Calculated properties

DFT (r2SCAN) run on KClO4 [Pnma] finished: bulk over shear modulus = 2.22, longitudinal sound speed = 3.67 km/s, transverse sound speed = 1.94 km/s, mean sound speed = 2.17 km/s, Debye temperature = 263 K, minimum lattice thermal conductivity = 0.69 W/(m K)
DFT (r2SCAN) run on AgAlSe2 [R-3m] finished: bulk over shear modulus = 4.02, longitudinal sound speed = 3.97 km/s, transverse sound speed = 1.72 km/s, mean sound speed = 1.94 km/s, Debye temperature = 203 K, minimum lattice thermal conductivity = 0.51 W/(m K)
DFT (r2SCAN) run on tetragonal Hf2RhCu3 [P4mm, No. 99] (remark: metallic, and in good metals electrons carry most of the heat) finished: bulk over shear modulus = 3.11, longitudinal sound speed = 4.40 km/s, transverse sound speed = 2.09 km/s, mean sound speed = 2.35 km/s, Debye temperature = 282 K, minimum lattice thermal conductivity = 0.78 W/(m K)
DFT (r2SCAN) run on orthorhombic Ca3La3Pt4 [Amm2, No. 38] (remark: metallic, and in good metals electrons carry most of the heat) finished: bulk over shear modulus = 3.24, longitudinal sound speed = 3.31 km/s, transverse sound speed = 1.55 km/s, mean sound speed = 1.74 km/s, Debye temperature = 175 K, minimum lattice thermal conductivity = 0.40 W/(m K)
DFT (r2SCAN) run on orthorhombic YAuOSe [Cmme, No. 67] finished: bulk over shear modulus = 2.29, longitudinal sound speed = 4.12 km/s, transverse sound speed = 2.16 km/s, mean sound speed = 2.42 km/s, Debye temperature = 271 K, minimum lattice thermal conductivity = 0.66 W/(m K)
DFT (r2SCAN) run on tetragonal FrGa3 [I-4m2, No. 119] finished: bulk over shear modulus = 1.17, longitudinal sound speed = 3.31 km/s, transverse sound speed = 2.09 km/s, mean sound speed = 2.30 km/s, Debye temperature = 229 K, minimum lattice thermal conductivity = 0.46 W/(m K)
r2SCAN+U run on orthorhombic nickel chromite [Ima2, No. 46] finished: bulk over shear modulus = 2.97, longitudinal sound speed = 7.32 km/s, transverse sound speed = 3.53 km/s, mean sound speed = 3.96 km/s, Debye temperature = 542 K, minimum lattice thermal conductivity = 1.7 W/(m K)
r2SCAN+rVV10 run on orthorhombic RbSrBr2Cl [Cmcm, No. 63] finished: bulk over shear modulus = 2.19, longitudinal sound speed = 3.11 km/s, transverse sound speed = 1.66 km/s, mean sound speed = 1.85 km/s, Debye temperature = 170 K, minimum lattice thermal conductivity = 0.34 W/(m K)
r2SCAN+rVV10 run on orthorhombic Y4AuTe3 [Cmmm, No. 65] (remark: metallic, and in good metals electrons carry most of the heat) finished: bulk over shear modulus = 2.07, longitudinal sound speed = 3.90 km/s, transverse sound speed = 2.12 km/s, mean sound speed = 2.36 km/s, Debye temperature = 230 K, minimum lattice thermal conductivity = 0.49 W/(m K)
DFT (r2SCAN) run on monoclinic RuSbTe [P21, No. 4] finished: bulk over shear modulus = 1.46, longitudinal sound speed = 5.07 km/s, transverse sound speed = 3.03 km/s, mean sound speed = 3.35 km/s, Debye temperature = 354 K, minimum lattice thermal conductivity = 0.78 W/(m K)
DFT (r2SCAN) run on monoclinic K(HF)(H2PO4) [P21/c, No. 14] finished: bulk over shear modulus = 2.30, longitudinal sound speed = 4.00 km/s, transverse sound speed = 2.10 km/s, mean sound speed = 2.35 km/s, Debye temperature = 307 K, minimum lattice thermal conductivity = 0.88 W/(m K)
DFT (r2SCAN) run on monoclinic K2PbRh2O6 [C2/m, No. 12] finished: bulk over shear modulus = 1.98, longitudinal sound speed = 4.92 km/s, transverse sound speed = 2.70 km/s, mean sound speed = 3.01 km/s, Debye temperature = 366 K, minimum lattice thermal conductivity = 0.96 W/(m K)
DFT (r2SCAN) run on GdB2 [P6/mmm] (remark: metallic, and in good metals electrons carry most of the heat) finished: bulk over shear modulus = 1.24, longitudinal sound speed = 6.27 km/s, transverse sound speed = 3.91 km/s, mean sound speed = 4.31 km/s, Debye temperature = 553 K, minimum lattice thermal conductivity = 1.5 W/(m K)
DFT (r2SCAN) run on monoclinic Pd2Ag4Au3 [C2/m, No. 12] (remark: metallic, and in good metals electrons carry most of the heat) finished: bulk over shear modulus = 3.81, longitudinal sound speed = 3.68 km/s, transverse sound speed = 1.62 km/s, mean sound speed = 1.83 km/s, Debye temperature = 213 K, minimum lattice thermal conductivity = 0.59 W/(m K)
DFT (r2SCAN) run on hexagonal Ba10Al3Ge7 [P63/mcm, No. 193] (remark: metallic, and in good metals electrons carry most of the heat) finished: bulk over shear modulus = 1.71, longitudinal sound speed = 3.44 km/s, transverse sound speed = 1.97 km/s, mean sound speed = 2.19 km/s, Debye temperature = 201 K, minimum lattice thermal conductivity = 0.39 W/(m K)
DFT (r2SCAN) run on orthorhombic YSc4Hf [Amm2, No. 38] (remark: metallic, and in good metals electrons carry most of the heat) finished: bulk over shear modulus = 1.74, longitudinal sound speed = 4.61 km/s, transverse sound speed = 2.63 km/s, mean sound speed = 2.93 km/s, Debye temperature = 296 K, minimum lattice thermal conductivity = 0.63 W/(m K)